With r²SCAN, we obtain for Y6Al3O (Cmc21) a D_calc of 4.09 g/cc, an energy relative to the most stable decomposition products of 87 meV/atom, a cohesive energy (E_coh) of 4.69 eV per atom and a DOS(E_F) of 0.68 per eV per atom.
Calculations on Tb5NiBi2 (Pnma, #62) with r²SCAN yield a D_calc of 9.52 g/cc and a DOS(E_F) of 0.599 per eV per atom.
With r²SCAN, we obtain for YNi3Ge3 (P4/nmm, #129) a D_calc of 7.67 g/cc, an energy relative to the most stable decomposition products of 75 meV/atom, a cohesive energy (E_coh) of 4.76 eV per atom and a DOS(E_F) of 0.49 per eV per atom.
Calculations on pyrite-type PdAs2 with r²SCAN yield a D_calc of 7.76 g/cc, a cohesive energy (E_coh) of 3.62 eV per atom and a DOS(E_F) of 0.148 per eV per atom. Experimentally, PdAs2 (Pa-3) has a density of 7.9 g/cm³.